First-principles data

tetragonal lanthanum oxybromide (001) on a hexagonal tungsten carbide (10-10) substrate by r2SCAN+rVV10 (remark: an idealized interface; this method failed its lab check) -> reciprocal of the frozen-ion interface capacitance per unit area 6.8 m²/F, interface contribution to EOT (frozen ions) 2.4 Å
tetragonal barium titanate (110) (distorted by relaxation) on a 1L tungsten disulfide substrate by r2SCAN+rVV10 (remark: an idealized interface; this method failed its lab check) -> reciprocal of the frozen-ion interface capacitance per unit area 11.9 m²/F, interface contribution to EOT (frozen ions) 4.1 Å
trigonal magnesium hydroxide (0001) on a rutile iridium oxide (101) substrate by r2SCAN+rVV10 (remark: an idealized interface; this method failed its lab check) -> reciprocal of the frozen-ion interface capacitance per unit area 2.0 m²/F, interface contribution to EOT (frozen ions) 0.7 Å
fluorite calcium fluoride (111) on a fcc silver(111) substrate by r2SCAN+rVV10 (remark: an idealized interface; this method failed its lab check) -> reciprocal of the frozen-ion interface capacitance per unit area 3.8 m²/F, interface contribution to EOT (frozen ions) 1.3 Å
Fd-3m MgAl2O4(100) on P4/mmm TiAl(110) by r2SCAN+rVV10 (remark: an idealized interface; this method failed its lab check) -> reciprocal of the frozen-ion interface capacitance per unit area 0.7 m²/F, interface contribution to EOT (frozen ions) 0.2 Å
rock-salt magnesium oxide (100) on a cubic hafnium nitride (100) substrate by r2SCAN+rVV10 (remark: an idealized interface; this method failed its lab check) -> reciprocal of the frozen-ion interface capacitance per unit area 2.3 m²/F, interface contribution to EOT (frozen ions) 0.8 Å
tetragonal Zr3GeO8(001) on an orthorhombic nickel monosilicide (001) substrate by r2SCAN+rVV10 (remark: an idealized interface; this method failed its lab check) -> reciprocal of the frozen-ion interface capacitance per unit area -0.3 m²/F, interface contribution to EOT (frozen ions) -0.1 Å
ferroelectric orthorhombic hafnium oxide (100) on a cubic zirconium nitride (100) substrate by r2SCAN+rVV10 (remark: an idealized interface; this method failed its lab check) -> reciprocal of the frozen-ion interface capacitance per unit area 0.2 m²/F, interface contribution to EOT (frozen ions) 0.1 Å